B2NP in P-4m2, +0.8% biaxial strain in the (001) plane by HSE06@PBE → computed smallest direct gap 1.292 eV
KRb2BP2 in I4/mmm by DFT (PBEsol) → computed smallest direct gap 1.156 eV